According to DFT (r2SCAN), Mn2Be3Ge (P63/mmc) has a bulk elastic modulus of 107 GPa.